RPBE//r2SCAN+rVV10 run on 4H-SiC(000-1):H (1 ML H on the top C layer) after substitution of 6.1 H nm⁻² by F, removal of one surface atom as SiF4(g), A = 0.98 nm² per surface cell (remark: not checked against measurements; a rebuilt layer, which a real surface needn't reach; an upper bound; on the hexagonally stacked one of this polytype's two terraces) finished: lowest removal energy found among the sites, with any ligands supplied by the surface = 7.91 eV
rev-vdW-DF2//r2SCAN+rVV10 run on Ge(110), with one H on each top Ge atom, after replacing 8.8 H per nm² by Br, removal of one surface atom as GeBr2(g), 1.36 nm² cell (remark: not checked against measurements; a rebuilt layer, which a real surface needn't reach; an upper bound) finished: lowest removal energy found among the sites, with any ligands supplied by the surface = 1.84 eV
rev-vdW-DF2//r2SCAN+rVV10 run on HCl-covered tetragonal SrTiO3(001), SrO-terminated, at 5.0 HCl per nm², starting from the bare surface, removal of one surface atom as H2O(g), A = 1.21 nm² per surface cell (remark: not checked against measurements; a rebuilt layer, which a real surface needn't reach; an upper bound) finished: lowest removal energy found among the sites, with any ligands supplied by the surface = 1.70 eV
rev-vdW-DF2//r2SCAN+rVV10 run on H/Ag(111) with 20.8 H atoms nm⁻² adsorbed on the originally clean surface, removal of one surface atom as AgH(g), A = 0.86 nm² per surface cell (remark: not checked against measurements; a rebuilt layer, which a real surface needn't reach; an upper bound) finished: lowest removal energy found among the sites, with any ligands supplied by the surface = 2.52 eV
r2SCAN+rVV10 run on Si(110), with one H on each top Si atom, after replacing 2.4 H per nm² by I, removal of one surface atom as SiI2(g), 1.25 nm² cell (remark: not checked against measurements; an upper bound) finished: lowest removal energy found among the sites, with any ligands supplied by the surface = 5.62 eV
HSE06//r2SCAN+rVV10 run on OH/H2O-terminated GaN(0001) (3:1, one ligand on every top Ga) after HF adsorption at 3.8 nm⁻², removal of one surface atom as GaF3(g), A = 1.05 nm² per surface cell (remark: not checked against measurements; a rebuilt layer, which a real surface needn't reach; an upper bound; the polar slab has an unscreened field; the starting surface has a lower form) finished: lowest removal energy found among the sites, with any ligands supplied by the surface = 3.45 eV